diffusion of the interstitial N along the Σ3 (111)[1-10] symmetric tilt grain boundary in CsCl-type NiAl / r²SCAN (remark: not checked against measurements) / segregation energy from the same defect in bulk NiAl (negative if bound): -1.22 eV
diffusion of the Al self-interstitial along the coincidence interface of NiAl(110) with two sheets of graphene, matched at 9:20 surface cells, rotated by 30°, graphene strained by 0.8% and -1.2% / r²SCAN+rVV10 (remark: the same calculation in r2SCAN missed its lab check; an idealized interface; the defect's lowest form includes an antisite, and might come apart) / segregation energy from the same defect in bulk NiAl (negative if bound): -4.80 eV